Calculated properties

Crystal, Space group, Case, Theory, Magnetic moment per atom [μ_B/atom]
Pt₇Mn₃, "C2/m, monoclinic", uniaxial [010] strain of -2%, r2SCAN, 1.4